r²SCAN+SOC predicts that monoclinic ZrVC (space group P21/m) has an energy of formation of -0.52 eV per atom.

PET-OMat-S (machine-learned potential) predicts that V2PdN (space group R-3m) has a volume of 11.8 Å³ per atom.

TM gives cubic MgHfPtZn (space group F-43m) (-0.75% biaxial strain in the (001) plane) a volume of 16.5 Å³ per atom.

WC gives Ca2Mg2AsSe2Cl (space group Imm2) (remark: doubtful: it includes the strain energy of another functional's geometry) an energy of mixing from Ca4AsSe2Cl and Mg4AsSe2Cl in the I4/mmm structure of 30.17 meV/atom.